Calculated properties

Compound; Case; Functional; Remark; Nearest-neighbour Mo–Al distance from the lower Mo to the upper CuAl2 [Å]; Nearest-neighbour Mo–Cu distance from the lower Mo to the upper CuAl2 [Å]
bcc Mo(001) / Cu-terminated θ-CuAl2(001) junction; stack order bottom → top, 4:1 coincidence-lattice match, strained by at most 2.5%, twist angle 45° between consecutive crystals' close-packed rows; r²SCAN; "an idealized interface; a layer is distorted or partly rebuilt; a lower structure may exist"; 2.66; 2.65